First-principles data

## bare monoclinic ZrO2(001) substrate, ordered monolayer of the carboxylic acid C11H5F17O2 (R-COOH → RCOO* + H*, R = 1H,1H,2H,2H-perfluorodecyl, H* on a surface anion), grafting density 2.48 molecules/nm², 2 per simulation cell
rev-vdW-DF2 results
remark: this kind of calculation missed its lab check; includes a rearrangement of the surface
monolayer thickness d between the uppermost atoms of the uncoated substrate and of the molecules, neglecting H: 10.7 Å